First-principles data

1. haidingerite (CaHAsO4·H2O), H_i: DD-RSH-CAM trap level E_t − E_v (+1/−1) 6.40 eV, trap depth E_c − E_t (+1/−1) 2.61 eV
2. CdInPSe (space group R3m), Mg on In's site: r2SCAN+rVV10 with HSE06 band edges trap level E_t − E_v (0/−1) 0.05 eV, trap depth E_c − E_t (0/−1) 1.31 eV
3. rock-salt CaO (space group Fm-3m), F on O's site: r2SCAN with HSE06 band edges (remark: further charges may be stable) trap level E_t − E_v (+1/0) 5.27 eV, trap depth E_c − E_t (+1/0) 0.04 eV
4. tetragonal Zr3GeO8 (space group I-42m, tetragonal), H_i: DFT-HSE06 trap level E_t − E_v (+1/−1) 4.29 eV, trap depth E_c − E_t (+1/−1) 1.44 eV
5. orthorhombic Sr2Si (space group Pnma, orthorhombic), N_Si: DD-RSH-CAM trap level E_t − E_v (+1/0) 0.58 eV, trap depth E_c − E_t (+1/0) 0.18 eV
6. monoclinic Y4Ga2O9 (space group P21/c, monoclinic), Cr_Ga: DFT-HSE06 trap level E_t − E_v (+3/+2) 0.62 eV, trap depth E_c − E_t (+3/+2) 4.72 eV, trap level E_t − E_v (+2/+1) 1.38 eV, trap depth E_c − E_t (+2/+1) 3.96 eV, trap level E_t − E_v (+1/0) 3.15 eV, trap depth E_c − E_t (+1/0) 2.19 eV
7. 2H-MoSeS (space group P63mc), interstitial H: DD-RSH-CAM trap level E_t − E_v (+1/0) 0.89 eV, trap depth E_c − E_t (+1/0) 0.44 eV
8. HfO2 (space group Pca21), Fe on Hf's site: r2SCAN with HSE06 band edges trap level E_t − E_v (+1/0) 1.12 eV, trap depth E_c − E_t (+1/0) 4.97 eV, trap level E_t − E_v (0/−1) 1.30 eV, trap depth E_c − E_t (0/−1) 4.79 eV, trap level E_t − E_v (−1/−2) 3.60 eV, trap depth E_c − E_t (−1/−2) 2.48 eV